Calculated properties

r2SCAN with spin–orbit coupling predicts that AuPt₄Fe [P4/mmm] has an orbital moments (spins along c, Fe) of 0.065 μB and an orbital moments (spins along a, Fe) of 0.068 μB.
r2SCAN with spin–orbit coupling gives MnNaTeO₆ [P3̄1c] an orbital moments (spins along [0 0.61 1], Mn) of -0.019 μB and an orbital moments (spins along [210], Mn) of -0.019 μB.
r2SCAN with spin–orbit coupling predicts that RhNiFe [I4mm] has an orbital moments (spins along c, Fe) of 0.057 μB, an orbital moments (spins along c, Rh) of 0.060 μB, an orbital moments (spins along a, Fe) of 0.052 μB and an orbital moments (spins along a, Rh) of 0.066 μB.
r2SCAN with spin–orbit coupling predicts that Al₇Co₂Fe₂ [C2/m] has an orbital moments (spins along b, Fe) of 0.045 μB, an orbital moments (spins along [1 0 0.31], Fe) of 0.052 μB and an orbital moments (spins along [1 0 0.31], Co) of 0.040 μB.
r2SCAN with spin–orbit coupling predicts that RhNiFe₂ [I4/mmm] has an orbital moments (spins along c, Fe) of 0.059 μB, an orbital moments (spins along c, Rh) of 0.054 μB, an orbital moments (spins along a, Fe) of 0.060 μB and an orbital moments (spins along a, Rh) of 0.049 μB.
r2SCAN with spin–orbit coupling gives ReK₂Cl₄F₂ [I4/mmm] an orbital moments (spins along c, Re) of -0.113 μB, an orbital moments (spins along c, Cl) of 0.015 μB, an orbital moments (spins along c, F) of -0.005 μB, an orbital moments (spins along [1 −1 0], Re) of -0.152 μB, an orbital moments (spins along [1 −1 0], Cl) of 0.006 μB and an orbital moments (spins along [1 −1 0], F) of 0.014 μB.
r2SCAN with spin–orbit coupling gives Co₅Mo [P6̄2m] an orbital moments (spins along c, Mo) of -0.009 μB and an orbital moments (spins along a, Mo) of 0.002 μB.
r2SCAN with spin–orbit coupling gives MnCdBr₄ [R3̄m] an orbital moments (spins along c, Mn) of 0.012 μB and an orbital moments (spins along a, Mn) of 0.012 μB.
r2SCAN with spin–orbit coupling predicts that Al₉Fe₂Ca [P6/mmm] has an orbital moments (spins along c, Fe) of 0.015 μB and an orbital moments (spins along a, Fe) of 0.029 μB.
r2SCAN with spin–orbit coupling gives Cr₂V₂C₃ [C2/m] an orbital moments (spins along [−0.70 0 1], Cr) of -0.007 μB.
r2SCAN with spin–orbit coupling gives Fr3Mn2Br7 [I4/mmm] an orbital moments (spins along c, Mn) of 0.013 μB and an orbital moments (spins along [1 −1 0], Mn) of 0.014 μB.
r2SCAN with spin–orbit coupling gives FeRbS₂ [C2/c] an orbital moments (spins along b, Fe) of 0.032 μB and an orbital moments (spins along [1 0 0.64], Fe) of 0.032 μB.
r2SCAN with spin–orbit coupling gives Y2CrAuC [P4/mmm] an orbital moments (spins along c, Y) of -0.011 μB, an orbital moments (spins along c, Cr) of -0.020 μB and an orbital moments (spins along a, Y) of 0.008 μB.
r2SCAN with spin–orbit coupling gives Ga₂Fe₂Y₂C [C2/m] an orbital moments (spins along [1 0 0.63], Fe) of 0.059 μB, an orbital moments (spins along [1 0 0.63], Ga) of -0.003 μB, an orbital moments (spins along b, Fe) of 0.039 μB and an orbital moments (spins along b, Ga) of -0.001 μB.
r2SCAN with spin–orbit coupling gives MnFePt2 [Cmmm] an orbital moments (spins along c, Mn) of 0.024 μB, an orbital moments (spins along c, Fe) of 0.038 μB, an orbital moments (spins along a, Mn) of 0.028 μB and an orbital moments (spins along a, Fe) of 0.054 μB.
r2SCAN with spin–orbit coupling predicts that Al₉FeMg [P6₃/mmc] has an orbital moments (spins along c, Fe) of 0.026 μB and an orbital moments (spins along a, Fe) of 0.022 μB.
r2SCAN with spin–orbit coupling gives NiPt3 [Pmmm] an orbital moments (spins along b, Ni) of 0.018 μB and an orbital moments (spins along c, Ni) of 0.017 μB.
r2SCAN with spin–orbit coupling predicts that MnY₂KO₅ [Immm] has an orbital moments (spins along c, Mn) of -0.014 μB.
r2SCAN with spin–orbit coupling gives Pt₃PdCo₂ [P4/mmm] an orbital moments (spins along c, Co) of 0.097 μB, an orbital moments (spins along c, Pd) of 0.023 μB, an orbital moments (spins along a, Co) of 0.062 μB and an orbital moments (spins along a, Pd) of -0.006 μB.
r2SCAN with spin–orbit coupling predicts that SnTiFe₂ [P4/mmm] has an orbital moments (spins along c, Fe) of 0.069 μB, an orbital moments (spins along c, Ti) of -0.019 μB, an orbital moments (spins along a, Fe) of 0.059 μB, an orbital moments (spins along a, Ti) of -0.032 μB and an orbital moments (spins along a, Sn) of 0.004 μB.
r2SCAN with spin–orbit coupling gives Rh₂MnMgC [P4/mmm] an orbital moments (spins along c, Mn) of 0.014 μB, an orbital moments (spins along c, C) of 0.002 μB, an orbital moments (spins along a, Mn) of 0.021 μB and an orbital moments (spins along a, C) of -0.001 μB.
r2SCAN with spin–orbit coupling gives IrMn₃Sc₂ [P6₃/mmc] an orbital moments (spins along [210], Ir) of -0.019 μB, an orbital moments (spins along b, Sc) of -0.004 μB, an orbital moments (spins along b, Mn) of 0.017 μB and an orbital moments (spins along b, Ir) of 0.009 μB.
r2SCAN with spin–orbit coupling predicts that Fe2Rh3Ir3 [Pmmm] has an orbital moments (spins along c, Fe) of 0.073 μB.
r2SCAN with spin–orbit coupling gives Co₃TaSc₂ [Cmmm] an orbital moments (spins along c, Sc) of -0.012 μB, an orbital moments (spins along c, Ta) of 0.032 μB, an orbital moments (spins along b, Sc) of -0.012 μB and an orbital moments (spins along b, Ta) of 0.008 μB.